* tetragonal Nb5W4Al intermetallic [P4/mmm, tetragonal], V_{Nb}[0] (next to 4 Al, 6 Nb and 4 W), pure-element reservoirs, 40-atom supercell: r²SCAN defect formation enthalpy ΔHf 2.89 eV
* triclinic lead tin sulfide PbSn2S3 [P-1, triclinic], V_{S}[0] (site 1 of 3), pure-element reservoirs, 36-atom supercell: vdW-DF-C09 (remark: doubtful: it includes the strain energy of another functional's geometry) defect formation enthalpy ΔHf 2.33 eV
* tetragonal CaZnGa3 intermetallic [I-4m2, tetragonal], V_{Ga}[0] (5-fold site), pure-element reservoirs, 25-atom supercell: MACE-MPA-0 (machine-learned potential) defect formation enthalpy ΔHf 0.79 eV
* rhombohedral Cu3TeS3F [R3m, rhombohedral], Cu_{i}[0], pure-element reservoirs, 32-atom supercell: vdW-DF3-opt1 (remark: doubtful: it includes the strain energy of another functional's geometry) defect formation enthalpy ΔHf 0.71 eV